transition-state theory with Eckart tunneling on CCSD(T)//ωB97X-D3(BJ) gives the bimolecular gas-phase abstraction step SiH3 + SiF4 → SiH3F + SiF3 (remark: this method's rates of abstraction were about tenfold off measurements) a log10 of the rate constant in cm³ molecule⁻¹ s⁻¹ (100 °C, high-pressure limit) of -31.9, a log10 of the rate constant in cm³ molecule⁻¹ s⁻¹ (200 °C, high-pressure limit) of -27.8, a log10 of the rate constant in cm³ molecule⁻¹ s⁻¹ (300 °C, high-pressure limit) of -25.1 and a log10 of the rate constant in cm³ molecule⁻¹ s⁻¹ (400 °C, high-pressure limit) of -23.1.

transition-state theory with Eckart tunneling on PW6B95-D3(BJ)//ωB97X-D3(BJ) predicts that the gas-phase ligand exchange TiF4 + BCl3 → TiClF3 + BCl2F (remark: not checked against measurements; part of the path wasn't followed, so the barrier may be higher) has a log10 of the rate constant in cm³ molecule⁻¹ s⁻¹ (100 °C, high-pressure limit) of -16.6, a log10 of the rate constant in cm³ molecule⁻¹ s⁻¹ (200 °C, high-pressure limit) of -15.9, a log10 of the rate constant in cm³ molecule⁻¹ s⁻¹ (300 °C, high-pressure limit) of -15.5 and a log10 of the rate constant in cm³ molecule⁻¹ s⁻¹ (400 °C, high-pressure limit) of -15.2.